Relaxed structures from a DFT study of these cases, among others:
- the reaction 1/2 Br2(g) → Br(surface) on initially bare Ir(100), after adsorbing 0.9 Br per nm²
- the reaction Br(g) → Br(surface) on initially bare Ir(100), after adsorbing 0.9 Br per nm²
- the reaction HBr(g) → Br(surface) + 1/2 H2(g) on initially bare Ir(100), after adsorbing 0.9 Br per nm²
- the removal of one surface atom as Ir(g) on initially bare Ir(100), after adsorbing 0.9 Br per nm²
- the removal of one surface atom as Ir(g) on bare Ir(100)
- the reaction 1/2 Br2(g) → Br(surface) on initially bare Ir(100), after adsorbing 3.4 Br per nm²
- the reaction Br(g) → Br(surface) on initially bare Ir(100), after adsorbing 3.4 Br per nm²
- the reaction HBr(g) → Br(surface) + 1/2 H2(g) on initially bare Ir(100), after adsorbing 3.4 Br per nm²

They can include metastable forms and reference structures, such as a clean host or a free molecule. Learned potentials proposed many of the starting structures, and made any amorphous part.

The starting surface (Ir80), relaxed in r2SCAN+rVV10 with the first 32 atoms held:
80
Lattice="10.8437 0 0 0 10.8437 0 0 0 27" pbc="T T F"
Ir 1.355 1.355 2
Ir 4.066 1.355 2
Ir 6.777 1.355 2
Ir 9.488 1.355 2
Ir 1.355 4.066 2
Ir 4.066 4.066 2
Ir 6.777 4.066 2
Ir 9.488 4.066 2
Ir 1.355 6.777 2
Ir 4.066 6.777 2
Ir 6.777 6.777 2
Ir 9.488 6.777 2
Ir 1.355 9.488 2
Ir 4.066 9.488 2
Ir 6.777 9.488 2
Ir 9.488 9.488 2
Ir 0 0 3.917
Ir 2.711 0 3.917
Ir 5.422 0 3.917
Ir 8.133 0 3.917
Ir 0 2.711 3.917
Ir 2.711 2.711 3.917
Ir 5.422 2.711 3.917
Ir 8.133 2.711 3.917
Ir 0 5.422 3.917
Ir 2.711 5.422 3.917
Ir 5.422 5.422 3.917
Ir 8.133 5.422 3.917
Ir 0 8.133 3.917
Ir 2.711 8.133 3.917
Ir 5.422 8.133 3.917
Ir 8.133 8.133 3.917
Ir 1.355 1.355 5.83
Ir 4.066 1.355 5.83
Ir 6.777 1.355 5.83
Ir 9.488 1.355 5.83
Ir 1.355 4.066 5.83
Ir 4.066 4.066 5.83
Ir 6.777 4.066 5.83
Ir 9.488 4.066 5.83
Ir 1.355 6.777 5.83
Ir 4.066 6.777 5.83
Ir 6.777 6.777 5.83
Ir 9.488 6.777 5.83
Ir 1.355 9.488 5.83
Ir 4.066 9.488 5.83
Ir 6.777 9.488 5.83
Ir 9.488 9.488 5.83
Ir 0 0 7.776
Ir 2.711 0 7.776
Ir 5.422 0 7.776
Ir 8.133 0 7.776
Ir 0 2.711 7.776
Ir 2.711 2.711 7.776
Ir 5.422 2.711 7.776
Ir 8.133 2.711 7.776
Ir 0 5.422 7.776
Ir 2.711 5.422 7.776
Ir 5.422 5.422 7.776
Ir 8.133 5.422 7.776
Ir 0 8.133 7.776
Ir 2.711 8.133 7.776
Ir 5.422 8.133 7.776
Ir 8.133 8.133 7.776
Ir 1.356 1.355 9.584
Ir 4.066 1.356 9.583
Ir 6.777 1.355 9.584
Ir 9.488 1.355 9.583
Ir 1.355 4.066 9.583
Ir 4.066 4.066 9.584
Ir 6.777 4.066 9.583
Ir 9.488 4.066 9.584
Ir 1.355 6.777 9.584
Ir 4.066 6.777 9.583
Ir 6.777 6.777 9.584
Ir 9.488 6.777 9.583
Ir 1.355 9.488 9.583
Ir 4.066 9.488 9.584
Ir 6.777 9.488 9.583
Ir 9.488 9.488 9.584

The surface at one coverage (BrIr80), relaxed in r2SCAN+rVV10 with the first 32 atoms held:
81
Lattice="10.8437 0 0 0 10.8437 0 0 0 27" pbc="T T F"
Ir 1.355 1.355 2
Ir 4.066 1.355 2
Ir 6.777 1.355 2
Ir 9.488 1.355 2
Ir 1.355 4.066 2
Ir 4.066 4.066 2
Ir 6.777 4.066 2
Ir 9.488 4.066 2
Ir 1.355 6.777 2
Ir 4.066 6.777 2
Ir 6.777 6.777 2
Ir 9.488 6.777 2
Ir 1.355 9.488 2
Ir 4.066 9.488 2
Ir 6.777 9.488 2
Ir 9.488 9.488 2
Ir 0 0 3.917
Ir 2.711 0 3.917
Ir 5.422 0 3.917
Ir 8.133 0 3.917
Ir 0 2.711 3.917
Ir 2.711 2.711 3.917
Ir 5.422 2.711 3.917
Ir 8.133 2.711 3.917
Ir 0 5.422 3.917
Ir 2.711 5.422 3.917
Ir 5.422 5.422 3.917
Ir 8.133 5.422 3.917
Ir 0 8.133 3.917
Ir 2.711 8.133 3.917
Ir 5.422 8.133 3.917
Ir 8.133 8.133 3.917
Ir 1.355 1.354 5.831
Ir 4.067 1.357 5.825
Ir 6.777 1.354 5.833
Ir 9.488 1.357 5.825
Ir 1.355 4.067 5.831
Ir 4.067 4.065 5.825
Ir 6.777 4.067 5.833
Ir 9.488 4.065 5.825
Ir 1.355 6.778 5.836
Ir 4.06 6.778 5.836
Ir 6.777 6.777 5.83
Ir 9.494 6.778 5.836
Ir 1.355 9.487 5.836
Ir 4.06 9.487 5.836
Ir 6.777 9.488 5.83
Ir 9.494 9.487 5.836
Ir 5.42 0.005 7.766
Ir 8.135 0.005 7.766
Ir 2.713 2.711 7.768
Ir 5.422 2.711 7.771
Ir 8.132 2.711 7.771
Ir 10.841 2.711 7.768
Ir 0.005 5.432 7.787
Ir 2.706 5.432 7.787
Ir 5.42 5.417 7.766
Ir 8.135 5.417 7.766
Ir 0.003 8.133 7.801
Ir 2.708 8.133 7.801
Ir 5.421 8.133 7.768
Ir 8.133 8.133 7.768
Ir 0.005 10.833 7.787
Ir 2.706 10.833 7.787
Ir 1.355 1.38 9.582
Ir 4.07 1.361 9.582
Ir 6.777 1.354 9.579
Ir 9.484 1.361 9.582
Ir 1.355 4.042 9.582
Ir 4.07 4.061 9.582
Ir 6.777 4.067 9.579
Ir 9.484 4.061 9.582
Ir 4.096 6.768 9.58
Ir 6.777 6.777 9.575
Ir 9.458 6.768 9.58
Ir 4.096 9.497 9.58
Ir 6.777 9.489 9.575
Ir 9.458 9.497 9.58
Ir 1.356 6.697 9.654
Ir 1.356 9.569 9.654
Br 1.353 8.133 11.705

The surface at one coverage (BrIr80), relaxed in r2SCAN+rVV10 with the first 32 atoms held:
81
Lattice="10.8437 0 0 0 10.8437 0 0 0 27" pbc="T T F"
Ir 1.355 1.355 2
Ir 4.066 1.355 2
Ir 6.777 1.355 2
Ir 9.488 1.355 2
Ir 1.355 4.066 2
Ir 4.066 4.066 2
Ir 6.777 4.066 2
Ir 9.488 4.066 2
Ir 1.355 6.777 2
Ir 4.066 6.777 2
Ir 6.777 6.777 2
Ir 9.488 6.777 2
Ir 1.355 9.488 2
Ir 4.066 9.488 2
Ir 6.777 9.488 2
Ir 9.488 9.488 2
Ir 0 0 3.917
Ir 2.711 0 3.917
Ir 5.422 0 3.917
Ir 8.133 0 3.917
Ir 0 2.711 3.917
Ir 2.711 2.711 3.917
Ir 5.422 2.711 3.917
Ir 8.133 2.711 3.917
Ir 0 5.422 3.917
Ir 2.711 5.422 3.917
Ir 5.422 5.422 3.917
Ir 8.133 5.422 3.917
Ir 0 8.133 3.917
Ir 2.711 8.133 3.917
Ir 5.422 8.133 3.917
Ir 8.133 8.133 3.917
Ir 1.353 1.353 5.827
Ir 4.065 1.358 5.832
Ir 6.779 1.358 5.833
Ir 9.491 1.353 5.827
Ir 1.359 4.065 5.833
Ir 4.068 4.068 5.834
Ir 6.776 4.068 5.834
Ir 9.485 4.065 5.833
Ir 1.359 6.778 5.833
Ir 4.068 6.776 5.834
Ir 6.776 6.776 5.834
Ir 9.485 6.779 5.833
Ir 1.353 9.491 5.827
Ir 4.065 9.485 5.833
Ir 6.779 9.485 5.833
Ir 9.491 9.491 5.827
Ir 0 0 7.772
Ir 2.705 0 7.766
Ir 5.422 0 7.762
Ir 8.139 0 7.767
Ir 0 2.705 7.766
Ir 2.721 2.721 7.791
Ir 5.422 2.707 7.774
Ir 8.123 2.721 7.792
Ir 0 5.422 7.762
Ir 2.708 5.422 7.774
Ir 5.422 5.422 7.794
Ir 8.136 5.422 7.774
Ir 0 8.139 7.766
Ir 2.721 8.123 7.792
Ir 5.422 8.136 7.774
Ir 8.123 8.123 7.792
Ir 4.065 1.332 9.583
Ir 6.778 1.332 9.583
Ir 1.35 1.35 9.585
Ir 9.493 1.35 9.585
Ir 4.022 4.021 9.609
Ir 6.822 4.022 9.609
Ir 1.332 4.065 9.582
Ir 9.511 4.065 9.583
Ir 1.332 6.778 9.582
Ir 4.022 6.822 9.61
Ir 6.822 6.822 9.609
Ir 9.512 6.778 9.583
Ir 1.35 9.493 9.584
Ir 4.065 9.512 9.583
Ir 6.778 9.512 9.583
Ir 9.493 9.493 9.585
Br 5.418 5.424 11.397

The surface at one coverage (Br4Ir80), relaxed in r2SCAN+rVV10 with the first 32 atoms held:
84
Lattice="10.8437 0 0 0 10.8437 0 0 0 27" pbc="T T F"
Ir 1.355 1.355 2
Ir 4.066 1.355 2
Ir 6.777 1.355 2
Ir 9.488 1.355 2
Ir 1.355 4.066 2
Ir 4.066 4.066 2
Ir 6.777 4.066 2
Ir 9.488 4.066 2
Ir 1.355 6.777 2
Ir 4.066 6.777 2
Ir 6.777 6.777 2
Ir 9.488 6.777 2
Ir 1.355 9.488 2
Ir 4.066 9.488 2
Ir 6.777 9.488 2
Ir 9.488 9.488 2
Ir 0 0 3.917
Ir 2.711 0 3.917
Ir 5.422 0 3.917
Ir 8.133 0 3.917
Ir 0 2.711 3.917
Ir 2.711 2.711 3.917
Ir 5.422 2.711 3.917
Ir 8.133 2.711 3.917
Ir 0 5.422 3.917
Ir 2.711 5.422 3.917
Ir 5.422 5.422 3.917
Ir 8.133 5.422 3.917
Ir 0 8.133 3.917
Ir 2.711 8.133 3.917
Ir 5.422 8.133 3.917
Ir 8.133 8.133 3.917
Ir 1.359 1.363 5.835
Ir 4.064 1.366 5.829
Ir 6.779 1.35 5.833
Ir 9.486 1.353 5.827
Ir 1.36 4.066 5.827
Ir 4.061 4.064 5.82
Ir 6.777 4.064 5.84
Ir 9.489 4.061 5.834
Ir 1.353 6.77 5.843
Ir 4.064 6.772 5.843
Ir 6.781 6.779 5.826
Ir 9.491 6.78 5.831
Ir 1.354 9.488 5.829
Ir 4.06 9.487 5.83
Ir 6.779 9.492 5.838
Ir 9.492 9.491 5.844
Ir 5.419 8.135 7.748
Ir 5.448 0.003 7.775
Ir 8.136 0.008 7.779
Ir 0.004 2.71 7.78
Ir 2.713 2.718 7.778
Ir 5.417 2.712 7.782
Ir 8.133 2.703 7.773
Ir 0.015 5.435 7.798
Ir 2.709 5.425 7.792
Ir 5.416 5.42 7.779
Ir 8.137 5.415 7.751
Ir 0.002 8.135 7.771
Ir 2.705 8.133 7.772
Ir 8.13 8.13 7.772
Ir 2.706 10.836 7.762
Ir 10.825 10.831 7.794
Ir 4.049 1.335 9.573
Ir 1.377 1.354 9.575
Ir 6.702 1.375 9.648
Ir 9.56 1.377 9.649
Ir 6.794 4.071 9.569
Ir 9.471 4.067 9.572
Ir 1.368 6.737 9.632
Ir 6.732 6.732 9.593
Ir 9.505 6.73 9.589
Ir 4.077 6.795 9.565
Ir 4.069 9.494 9.564
Ir 6.727 9.506 9.587
Ir 9.509 9.508 9.587
Ir 1.379 9.563 9.644
Ir 1.288 4.043 9.652
Ir 4.14 4.06 9.653
Br 8.124 8.123 11.393
Br 8.128 1.361 11.714
Br 2.722 4.032 11.715
Br 1.393 8.143 11.72

The surface at one coverage (Br4Ir80), relaxed in r2SCAN+rVV10 with the first 32 atoms held:
84
Lattice="10.8437 0 0 0 10.8437 0 0 0 27" pbc="T T F"
Ir 1.355 1.355 2
Ir 4.066 1.355 2
Ir 6.777 1.355 2
Ir 9.488 1.355 2
Ir 1.355 4.066 2
Ir 4.066 4.066 2
Ir 6.777 4.066 2
Ir 9.488 4.066 2
Ir 1.355 6.777 2
Ir 4.066 6.777 2
Ir 6.777 6.777 2
Ir 9.488 6.777 2
Ir 1.355 9.488 2
Ir 4.066 9.488 2
Ir 6.777 9.488 2
Ir 9.488 9.488 2
Ir 0 0 3.917
Ir 2.711 0 3.917
Ir 5.422 0 3.917
Ir 8.133 0 3.917
Ir 0 2.711 3.917
Ir 2.711 2.711 3.917
Ir 5.422 2.711 3.917
Ir 8.133 2.711 3.917
Ir 0 5.422 3.917
Ir 2.711 5.422 3.917
Ir 5.422 5.422 3.917
Ir 8.133 5.422 3.917
Ir 0 8.133 3.917
Ir 2.711 8.133 3.917
Ir 5.422 8.133 3.917
Ir 8.133 8.133 3.917
Ir 1.355 1.358 5.835
Ir 4.067 1.353 5.835
Ir 6.777 1.353 5.835
Ir 9.489 1.358 5.835
Ir 1.355 4.064 5.835
Ir 4.067 4.069 5.835
Ir 6.777 4.069 5.835
Ir 9.489 4.064 5.835
Ir 1.354 6.78 5.835
Ir 4.067 6.775 5.835
Ir 6.777 6.775 5.835
Ir 9.489 6.78 5.835
Ir 1.355 9.486 5.835
Ir 4.067 9.49 5.835
Ir 6.776 9.49 5.835
Ir 9.489 9.486 5.835
Ir 0 0 7.765
Ir 2.743 0 7.79
Ir 5.422 0 7.757
Ir 8.101 0 7.791
Ir 0 2.71 7.757
Ir 2.679 2.711 7.79
Ir 5.422 2.712 7.765
Ir 8.165 2.711 7.791
Ir 0 5.421 7.765
Ir 2.742 5.422 7.791
Ir 5.422 5.422 7.758
Ir 8.101 5.421 7.791
Ir 0 8.133 7.757
Ir 2.679 8.133 7.791
Ir 5.422 8.133 7.765
Ir 8.164 8.133 7.791
Ir 4.045 1.33 9.605
Ir 6.799 1.329 9.605
Ir 1.378 1.381 9.605
Ir 9.467 1.381 9.606
Ir 1.377 4.04 9.604
Ir 9.467 4.04 9.605
Ir 4.045 4.093 9.604
Ir 6.799 4.092 9.605
Ir 1.377 6.803 9.605
Ir 4.045 6.752 9.605
Ir 6.799 6.751 9.606
Ir 9.466 6.803 9.605
Ir 1.377 9.463 9.604
Ir 4.045 9.514 9.604
Ir 6.799 9.514 9.605
Ir 9.467 9.462 9.605
Br 10.84 0.005 11.42
Br 5.424 2.712 11.42
Br 0 5.427 11.42
Br 5.423 8.129 11.419

The surface at one coverage (Br8Ir80), relaxed in r2SCAN+rVV10 with the first 32 atoms held:
88
Lattice="10.8437 0 0 0 10.8437 0 0 0 27" pbc="T T F"
Ir 1.355 1.355 2
Ir 4.066 1.355 2
Ir 6.777 1.355 2
Ir 9.488 1.355 2
Ir 1.355 4.066 2
Ir 4.066 4.066 2
Ir 6.777 4.066 2
Ir 9.488 4.066 2
Ir 1.355 6.777 2
Ir 4.066 6.777 2
Ir 6.777 6.777 2
Ir 9.488 6.777 2
Ir 1.355 9.488 2
Ir 4.066 9.488 2
Ir 6.777 9.488 2
Ir 9.488 9.488 2
Ir 0 0 3.917
Ir 2.711 0 3.917
Ir 5.422 0 3.917
Ir 8.133 0 3.917
Ir 0 2.711 3.917
Ir 2.711 2.711 3.917
Ir 5.422 2.711 3.917
Ir 8.133 2.711 3.917
Ir 0 5.422 3.917
Ir 2.711 5.422 3.917
Ir 5.422 5.422 3.917
Ir 8.133 5.422 3.917
Ir 0 8.133 3.917
Ir 2.711 8.133 3.917
Ir 5.422 8.133 3.917
Ir 8.133 8.133 3.917
Ir 6.777 1.346 5.838
Ir 1.346 1.355 5.838
Ir 4.076 1.356 5.838
Ir 9.489 1.365 5.838
Ir 1.365 4.067 5.838
Ir 4.066 4.057 5.838
Ir 6.778 4.075 5.838
Ir 9.479 4.066 5.838
Ir 1.355 6.768 5.838
Ir 4.067 6.786 5.838
Ir 6.768 6.777 5.838
Ir 9.497 6.778 5.838
Ir 1.356 9.497 5.838
Ir 4.057 9.488 5.838
Ir 6.786 9.489 5.838
Ir 9.488 9.479 5.838
Ir 5.407 0.022 7.776
Ir 8.111 0.015 7.775
Ir 0.015 2.689 7.776
Ir 2.696 2.733 7.776
Ir 5.4 2.726 7.775
Ir 8.155 2.696 7.776
Ir 2.689 5.437 7.775
Ir 5.444 5.407 7.776
Ir 8.148 5.4 7.775
Ir 10.829 5.444 7.776
Ir 2.733 8.118 7.776
Ir 5.437 8.111 7.775
Ir 10.822 8.148 7.775
Ir 8.118 8.155 7.776
Ir 0.022 10.829 7.776
Ir 2.726 10.821 7.775
Ir 6.774 1.323 9.615
Ir 1.323 1.352 9.615
Ir 4.099 1.359 9.615
Ir 9.492 1.388 9.615
Ir 4.063 4.034 9.615
Ir 1.388 4.07 9.615
Ir 6.781 4.099 9.615
Ir 9.456 4.063 9.615
Ir 1.352 6.745 9.615
Ir 4.07 6.81 9.615
Ir 6.745 6.774 9.615
Ir 9.521 6.781 9.615
Ir 1.359 9.521 9.615
Ir 4.034 9.485 9.615
Ir 6.81 9.492 9.615
Ir 9.485 9.456 9.615
Br 9.487 0 11.726
Br 2.711 1.355 11.726
Br 6.777 2.711 11.726
Br 0 4.065 11.726
Br 4.065 5.422 11.726
Br 8.133 6.777 11.726
Br 1.356 8.133 11.726
Br 5.422 9.488 11.726

The surface at one coverage (Br12Ir80), relaxed in r2SCAN+rVV10 with the first 32 atoms held:
92
Lattice="10.8437 0 0 0 10.8437 0 0 0 27" pbc="T T F"
Ir 1.355 1.355 2
Ir 4.066 1.355 2
Ir 6.777 1.355 2
Ir 9.488 1.355 2
Ir 1.355 4.066 2
Ir 4.066 4.066 2
Ir 6.777 4.066 2
Ir 9.488 4.066 2
Ir 1.355 6.777 2
Ir 4.066 6.777 2
Ir 6.777 6.777 2
Ir 9.488 6.777 2
Ir 1.355 9.488 2
Ir 4.066 9.488 2
Ir 6.777 9.488 2
Ir 9.488 9.488 2
Ir 0 0 3.917
Ir 2.711 0 3.917
Ir 5.422 0 3.917
Ir 8.133 0 3.917
Ir 0 2.711 3.917
Ir 2.711 2.711 3.917
Ir 5.422 2.711 3.917
Ir 8.133 2.711 3.917
Ir 0 5.422 3.917
Ir 2.711 5.422 3.917
Ir 5.422 5.422 3.917
Ir 8.133 5.422 3.917
Ir 0 8.133 3.917
Ir 2.711 8.133 3.917
Ir 5.422 8.133 3.917
Ir 8.133 8.133 3.917
Ir 6.781 1.355 5.821
Ir 9.484 1.355 5.82
Ir 1.36 4.066 5.82
Ir 4.062 4.066 5.821
Ir 9.483 4.066 5.85
Ir 6.781 6.777 5.821
Ir 9.484 6.777 5.821
Ir 1.36 9.488 5.82
Ir 4.062 9.488 5.821
Ir 9.483 9.488 5.85
Ir 1.36 1.355 5.85
Ir 4.062 1.355 5.85
Ir 6.782 4.066 5.85
Ir 1.36 6.777 5.85
Ir 4.062 6.777 5.85
Ir 6.782 9.488 5.85
Ir 0 0 7.774
Ir 2.711 0.01 7.781
Ir 5.422 0 7.774
Ir 0 2.711 7.774
Ir 2.711 2.701 7.781
Ir 5.422 2.711 7.774
Ir 8.133 2.721 7.781
Ir 0 5.422 7.774
Ir 2.711 5.432 7.781
Ir 5.422 5.422 7.774
Ir 8.133 5.412 7.781
Ir 0 8.133 7.774
Ir 2.711 8.123 7.781
Ir 5.422 8.133 7.774
Ir 8.133 8.143 7.781
Ir 8.133 10.833 7.781
Ir 1.327 1.355 9.646
Ir 4.093 1.355 9.646
Ir 6.749 1.355 9.599
Ir 9.515 1.355 9.598
Ir 1.328 4.066 9.598
Ir 4.094 4.066 9.598
Ir 6.751 4.066 9.647
Ir 9.515 4.066 9.647
Ir 1.329 6.777 9.647
Ir 4.093 6.777 9.647
Ir 6.749 6.777 9.598
Ir 9.516 6.777 9.598
Ir 1.328 9.488 9.598
Ir 4.094 9.488 9.598
Ir 6.751 9.488 9.647
Ir 9.515 9.488 9.647
Br 8.133 1.355 11.646
Br 2.711 4.067 11.645
Br 8.133 6.777 11.645
Br 2.711 9.488 11.645
Br 0.951 1.355 12.024
Br 4.472 1.355 12.024
Br 6.372 4.064 12.026
Br 9.893 4.066 12.026
Br 0.95 6.777 12.026
Br 4.471 6.777 12.026
Br 6.372 9.49 12.026
Br 9.894 9.489 12.026

The surface at one coverage (Br16Ir80), relaxed in r2SCAN+rVV10 with the first 32 atoms held:
96
Lattice="10.8437 0 0 0 10.8437 0 0 0 27" pbc="T T F"
Ir 1.355 1.355 2
Ir 4.066 1.355 2
Ir 6.777 1.355 2
Ir 9.488 1.355 2
Ir 1.355 4.066 2
Ir 4.066 4.066 2
Ir 6.777 4.066 2
Ir 9.488 4.066 2
Ir 1.355 6.777 2
Ir 4.066 6.777 2
Ir 6.777 6.777 2
Ir 9.488 6.777 2
Ir 1.355 9.488 2
Ir 4.066 9.488 2
Ir 6.777 9.488 2
Ir 9.488 9.488 2
Ir 0 0 3.917
Ir 2.711 0 3.917
Ir 5.422 0 3.917
Ir 8.133 0 3.917
Ir 0 2.711 3.917
Ir 2.711 2.711 3.917
Ir 5.422 2.711 3.917
Ir 8.133 2.711 3.917
Ir 0 5.422 3.917
Ir 2.711 5.422 3.917
Ir 5.422 5.422 3.917
Ir 8.133 5.422 3.917
Ir 0 8.133 3.917
Ir 2.711 8.133 3.917
Ir 5.422 8.133 3.917
Ir 8.133 8.133 3.917
Ir 1.356 1.354 5.829
Ir 4.064 1.361 5.846
Ir 6.773 1.358 5.83
Ir 9.477 1.354 5.831
Ir 1.345 4.074 5.825
Ir 4.058 4.069 5.823
Ir 9.484 4.063 5.826
Ir 1.351 6.763 5.836
Ir 4.069 6.781 5.848
Ir 6.785 6.773 5.82
Ir 9.491 6.776 5.808
Ir 1.367 9.486 5.83
Ir 6.777 9.491 5.844
Ir 9.493 9.479 5.833
Ir 6.772 4.067 5.852
Ir 4.069 9.482 5.86
Ir 0.011 10.842 7.739
Ir 5.431 10.835 7.739
Ir 8.119 0.039 7.775
Ir 0.007 2.691 7.781
Ir 2.731 2.688 7.759
Ir 5.443 2.706 7.769
Ir 8.105 2.702 7.781
Ir 0.011 5.393 7.766
Ir 2.717 5.426 7.758
Ir 8.118 5.421 7.754
Ir 5.417 5.459 7.789
Ir 0.009 8.088 7.752
Ir 2.709 8.113 7.785
Ir 8.129 8.149 7.757
Ir 5.398 8.164 7.771
Ir 2.726 10.806 7.784
Ir 4.106 1.36 9.542
Ir 9.456 9.528 9.528
Ir 1.371 1.316 9.61
Ir 9.537 1.357 9.623
Ir 1.314 4.033 9.601
Ir 9.473 4.009 9.586
Ir 4.105 4.069 9.57
Ir 6.768 4.123 9.623
Ir 1.338 6.729 9.646
Ir 6.787 6.795 9.589
Ir 9.492 6.796 9.58
Ir 1.339 9.448 9.603
Ir 6.806 9.559 9.613
Ir 4.074 6.808 9.694
Br 5.826 0.511 11.048
Br 3.388 9.109 10.969
Br 2.759 3.852 11.625
Br 9.373 5.357 11.667
Br 7.156 8.213 11.679
Br 10.509 9.171 11.703
Br 1.829 0.97 12.038
Br 9.15 1.552 12.046
Br 6.477 3.643 11.961
Br 4.609 6.404 12.156
Br 1.327 6.63 12.183
Ir 3.088 8.023 13.192
Ir 10.741 0.104 13.285
Br 4.895 9.393 14.126
Br 1.475 9.448 14.538
Br 8.826 10.018 14.526
Br 0.215 1.861 14.953
Br 3.076 6.593 15.176

The surface at one coverage (Br16Ir80), relaxed in r2SCAN+rVV10 with the first 32 atoms held:
96
Lattice="10.8437 0 0 0 10.8437 0 0 0 27" pbc="T T F"
Ir 1.355 1.355 2
Ir 4.066 1.355 2
Ir 6.777 1.355 2
Ir 9.488 1.355 2
Ir 1.355 4.066 2
Ir 4.066 4.066 2
Ir 6.777 4.066 2
Ir 9.488 4.066 2
Ir 1.355 6.777 2
Ir 4.066 6.777 2
Ir 6.777 6.777 2
Ir 9.488 6.777 2
Ir 1.355 9.488 2
Ir 4.066 9.488 2
Ir 6.777 9.488 2
Ir 9.488 9.488 2
Ir 0 0 3.917
Ir 2.711 0 3.917
Ir 5.422 0 3.917
Ir 8.133 0 3.917
Ir 0 2.711 3.917
Ir 2.711 2.711 3.917
Ir 5.422 2.711 3.917
Ir 8.133 2.711 3.917
Ir 0 5.422 3.917
Ir 2.711 5.422 3.917
Ir 5.422 5.422 3.917
Ir 8.133 5.422 3.917
Ir 0 8.133 3.917
Ir 2.711 8.133 3.917
Ir 5.422 8.133 3.917
Ir 8.133 8.133 3.917
Ir 1.356 1.354 5.829
Ir 4.064 1.361 5.846
Ir 6.773 1.359 5.83
Ir 9.477 1.355 5.831
Ir 1.345 4.075 5.825
Ir 4.058 4.069 5.823
Ir 9.484 4.064 5.826
Ir 1.351 6.763 5.837
Ir 4.069 6.781 5.848
Ir 6.785 6.772 5.82
Ir 9.491 6.776 5.808
Ir 1.367 9.486 5.83
Ir 6.777 9.491 5.845
Ir 9.493 9.48 5.833
Ir 6.772 4.066 5.852
Ir 4.068 9.482 5.86
Ir 0.011 10.841 7.739
Ir 5.431 10.835 7.739
Ir 8.119 0.04 7.775
Ir 0.007 2.691 7.781
Ir 2.731 2.688 7.759
Ir 5.443 2.706 7.769
Ir 8.105 2.702 7.782
Ir 0.011 5.393 7.765
Ir 2.717 5.426 7.758
Ir 8.118 5.421 7.753
Ir 5.416 5.459 7.789
Ir 0.008 8.089 7.752
Ir 2.709 8.113 7.785
Ir 8.129 8.149 7.757
Ir 5.398 8.163 7.77
Ir 2.726 10.806 7.783
Ir 4.107 1.361 9.542
Ir 9.456 9.528 9.529
Ir 1.372 1.316 9.609
Ir 9.538 1.357 9.622
Ir 1.314 4.034 9.6
Ir 9.473 4.01 9.586
Ir 4.105 4.069 9.572
Ir 6.768 4.122 9.623
Ir 1.336 6.729 9.645
Ir 6.786 6.795 9.589
Ir 9.491 6.797 9.58
Ir 1.339 9.448 9.604
Ir 6.807 9.559 9.613
Ir 4.074 6.809 9.695
Br 5.821 0.506 11.049
Br 3.391 9.099 10.968
Br 2.755 3.852 11.624
Br 9.37 5.359 11.668
Br 7.154 8.213 11.679
Br 10.51 9.172 11.703
Br 1.838 0.965 12.035
Br 9.158 1.557 12.045
Br 6.481 3.63 11.96
Br 4.611 6.397 12.159
Br 1.325 6.626 12.182
Ir 3.087 8.015 13.193
Ir 10.748 0.107 13.283
Br 4.895 9.382 14.13
Br 1.476 9.445 14.537
Br 8.821 10.038 14.52
Br 0.232 1.865 14.949
Br 3.068 6.582 15.174

The surface at one coverage (Br16Ir80), relaxed in r2SCAN+rVV10 with the first 32 atoms held:
96
Lattice="10.8437 0 0 0 10.8437 0 0 0 27" pbc="T T F"
Ir 1.355 1.355 2
Ir 4.066 1.355 2
Ir 6.777 1.355 2
Ir 9.488 1.355 2
Ir 1.355 4.066 2
Ir 4.066 4.066 2
Ir 6.777 4.066 2
Ir 9.488 4.066 2
Ir 1.355 6.777 2
Ir 4.066 6.777 2
Ir 6.777 6.777 2
Ir 9.488 6.777 2
Ir 1.355 9.488 2
Ir 4.066 9.488 2
Ir 6.777 9.488 2
Ir 9.488 9.488 2
Ir 0 0 3.917
Ir 2.711 0 3.917
Ir 5.422 0 3.917
Ir 8.133 0 3.917
Ir 0 2.711 3.917
Ir 2.711 2.711 3.917
Ir 5.422 2.711 3.917
Ir 8.133 2.711 3.917
Ir 0 5.422 3.917
Ir 2.711 5.422 3.917
Ir 5.422 5.422 3.917
Ir 8.133 5.422 3.917
Ir 0 8.133 3.917
Ir 2.711 8.133 3.917
Ir 5.422 8.133 3.917
Ir 8.133 8.133 3.917
Ir 1.359 1.353 5.824
Ir 4.06 1.355 5.822
Ir 6.784 1.357 5.846
Ir 1.359 4.063 5.827
Ir 4.068 4.073 5.849
Ir 6.773 4.071 5.81
Ir 9.478 4.057 5.821
Ir 1.37 6.773 5.835
Ir 9.49 6.772 5.837
Ir 1.361 9.492 5.83
Ir 4.069 9.485 5.847
Ir 6.772 9.488 5.809
Ir 9.481 9.499 5.819
Ir 9.486 1.357 5.863
Ir 4.064 6.779 5.852
Ir 6.777 6.779 5.854
Ir 0.01 8.138 7.742
Ir 8.132 8.135 7.733
Ir 5.423 0.002 7.754
Ir 8.141 0.027 7.776
Ir 10.839 0.008 7.765
Ir 0.011 2.716 7.751
Ir 2.707 2.742 7.76
Ir 5.425 2.721 7.753
Ir 8.135 2.688 7.771
Ir 0.008 5.401 7.753
Ir 2.738 5.445 7.791
Ir 5.416 5.439 7.795
Ir 8.141 5.403 7.76
Ir 2.734 8.13 7.793
Ir 5.413 8.132 7.799
Ir 2.695 10.833 7.769
Ir 1.319 1.364 9.606
Ir 4.07 1.361 9.586
Ir 6.699 1.365 9.641
Ir 4.085 4.032 9.628
Ir 9.54 3.994 9.626
Ir 1.385 4.099 9.628
Ir 6.753 4.058 9.578
Ir 1.313 6.784 9.561
Ir 6.795 6.785 9.59
Ir 9.478 6.761 9.572
Ir 1.338 9.487 9.625
Ir 4.078 9.538 9.636
Ir 6.774 9.5 9.574
Ir 9.523 9.466 9.552
Br 10.051 1.701 10.861
Br 3.079 6.836 11.255
Br 8.27 9.641 11.635
Br 2.76 1.398 11.685
Br 8.135 4.157 11.671
Br 10.058 6.822 11.897
Br 6.446 6.885 11.924
Br 6.485 1.4 12.037
Br 1.077 4.131 12.118
Br 4.553 4.101 12.095
Br 1.023 9.545 12.098
Br 4.538 9.577 12.091
Ir 2.828 5.339 13.303
Ir 2.803 8.352 13.294
Br 1.194 6.84 14.499
Br 4.417 6.865 14.524
Br 2.789 3.677 15.086
Br 2.747 10.029 15.061
